Formula & System & Functional & Remark & Permittivity between fields of ±1 MV/cm (normal to the film) & Polarization induced by 1 MV/cm (normal to the film) [μC/cm²] & Energy density stored at 1 MV/cm (normal to the film) [J/cm³] \\
\hline
TiO$_2$ anatase & (101) film at -0.5% biaxial strain, space group C2/m, the ideal anatase cell's axes, single domain at 0 K and fixed strain & PBEsol & the same calculation in r2SCAN+rVV10 missed its lab check & 61.2 & 5.33 & 2.64 \\